First-principles data

formula	space group	case	theory	remark	result
hydroxylated wurtzite ZnO(0001) with 5.6 bridging OH/nm²	-	reaction O-H* + Ta(NMe2)5 → O-Ta(NMe2)4* + HNMe2 (first ligand exchange), 1.08 nm² surface cell	HSE06-D3(BJ)//r²SCAN+rVV10	not checked against measurements; the polar slab has an unscreened field	adsorption energy before reaction (negative if bound) -1.65 eV; reaction energy (from the separated reactants to the separated products) -0.50 eV; reaction energy (from the separated reactants to the separated products, at the best site found) -2.75 eV; reaction energy (from the separated reactants to the adsorbed products, before desorption) -1.39 eV; desorption energy of the gaseous product 0.89 eV
reaction [TiO(H2O)5]²⁺ + C3H6O3 ⇌ [Ti(C3H5O3)(OH)(H2O)3]²⁺ + 2 H2O in aqueous solution	-	ligand, in any protonation state: L-lactate	DLPNO-CCSD(T)/CBS//B3LYP-D4 plus ωB97M-V/SMD solvation with no outer waters	not checked against measurements, and ωB97M-V/SMD's mean absolute error on binding constants is 9.3 log units	log10 of the equilibrium constant at 25 °C -7.8
amorphous In-Ga-Zn-O (In:Ga:Zn = 2:3:1)	-	O atom (neighbours Ga at 1.85 Å (which has 4 O), In at 2.19 Å (6 O), In at 2.43 Å (5 O), In at 2.50 Å (6 O); 2.85 Å from the defect) at interstitial H (charge -1; as H on metal; nearest metals In at 1.7 Å, In at 3.0 Å, Ga at 3.1 Å, Ga at 3.3 Å and Ga at 3.6 Å)	r²SCAN ΔSCF	not checked against measurements; a learned potential made the glass; usually not the lowest form at this charge; without the cell's charged background, about 0.2 eV higher per unit of positive charge	core-level O 1s binding-energy shift (relative to its element's mean in the defect-free film) -0.30 eV
ZrSiO4	I4_1/amd, tetragonal	Al_Si–N_O, charge +3, spin 1/2, about C1 symmetry, nucleus: Si with 4 O at 1.62 to 1.64 Å, 3.04 Å from the atom with the most spin	r²SCAN on HSE06 geometries	the isotropic part lacks core polarization	isotropic ²⁹Si hyperfine coupling a -0.14 MHz; axial ²⁹Si hyperfine coupling b (A∥ = a + 2b) -0.47 MHz